Computed values

When an O atom (of a hydroxyl; neighbours In at 2.12 Å (which has 5 O), In at 2.40 Å (5 O); H at 0.979 Å; 0.98 Å from the defect) at interstitial H (charge +1; as a hydroxyl; nearest metals In at 2.6 Å, In at 2.6 Å, In at 3.0 Å, Ga at 3.0 Å and Zn at 3.3 Å) in underdense amorphous InGaZnO4 of density 4.75 g/cm³ is calculated with r2SCAN with a full core hole (remark: such values missed their lab check; a learned potential made the glass), the O K-edge absorption onset shift relative to the same atom without the defect is 1.63 eV and the E_centroid(with defect) − E_centroid(without defect) for the same atom's O K-edge absorption is 0.67 eV.